Task: estimate the PBE result for Pb substituting for Ti (site 2 of 4) in Ti6CN5 [P2/m] (1 in 12).
Answer: electronic density of states near the Fermi level (within about 0.4 eV) 0.415 states/eV per atom

Q: What does PBE+D4 give for InSe (indium monoselenide) [R3m]?
A: The computed electronic band gap is 0.3 eV.
Experimentally, InSe (R3m) has a band gap of 1.25 eV (γ, single crystal, 298 K, PL peak energy, exfoliated multilayer flake about 20 nm thick, photoluminescence).

Task: estimate the PBEsol result for the ordered Cd$_{0.5}$Zn$_{0.5}$Se(11$\bar{2}$0) surface [P3m1] (4.1 Å film).
Answer: specific surface energy 0.3 J m-2

Q: What does PBE give for the (110) surface of YScN2 [P4/mmm] (7.1 Å film)?
A: The VBM depth below vacuum is 3.1 eV.

Q: What does PBE give for the W$_2$MoSi$_6$(001) surface [C222] (6.6 Å film) (remark: doubtful: it includes the strain energy of another functional's geometry)?
A: The specific surface energy is 2.1 J m-2.

Q: What does PET-OMat-S (machine-learned potential) give for GaAlAs2 [P3m1]?
A: The average volume per atom is 24 Å³/atom.

Task: estimate the LDA result for the (010) surface of Ni2GeSi [Pmc21] (11.2 Å film).
Answer: electronic density of states near the Fermi level (within about 0.2 eV) 0.504 states/eV per atom

Task: estimate the PBEsol result for the neutral Cr vacancy (V$_{\mathrm{Cr}}$) (site 3 of 3) in Cr$_2$S$_3$ (chromium(III) sulfide) [R$\bar{3}$] (30-atom cell).
Answer: avg. 1NN radial relaxation around the defect (+ outward, − inward) -0.015 Å and greatest distance moved by any host atom 0.107 Å